Calculated properties

Q: What does PBEsol give for the (100) surface of Ta5Pt (C2/m) (19.3 Å film)?
A: The surface energy is 3.63 J/m2.

Q: What does PBEsol give for BiY₃C₆N₁₂ (No. 146)?
A: The hole mass (harmonic mean over directions) is 3.095 m_e and the energy of mixing from Y2C3N6 and Bi2C3N6 in the R-3c structure is -0.303 meV/atom.

Task: estimate the vdW-DF-cx result for the (11-20) surface of AlBN2 (R3m) (7.1 Å film) (remark: doubtful: it includes the strain energy of another functional's geometry).
Answer: surface energy 1.91 J/m2

Task: estimate the HSEsol result for a (11-20)-oriented slab of CrLiSe₂ (~7 Å thick ({110} of the parent cubic lattice), outermost Li replaced by K).
Answer: calculated band gap 0.00 eV